Task: estimate the DFT-PBEsol result for Co diffusion along the symmetric tilt grain boundary of hcp Ru with boundary plane (11-22) and tilt axis [1-100] (remark: the same calculation in r2SCAN missed its lab check).
Answer: Em of the substitutional Co–Ru vacancy pair along [1-100] 2.05 eV, Em of the substitutional Co–Ru vacancy pair along [11-2-3] 1.36 eV, cobalt interstitial or interstitialcy migration barrier in the [1-100] direction 2.93 eV and cobalt interstitial or interstitialcy migration barrier in the [11-2-3] direction 2.64 eV